Calculated properties

GaN (gallium nitride), N-Sc pair (N_i–Sc_Ga), charge 0, spin 1/2, about C1 symmetry, nucleus: Ga with 4 N at 1.84 to 1.93 Å, 1.84 Å from the atom with the most spin; PBEsol on HSE06 geometries; quadrupole coupling eQVzz/h of ⁶⁹Ga: 10.0 MHz; net spin on the atom (in its Voronoi cell): 0.003 electrons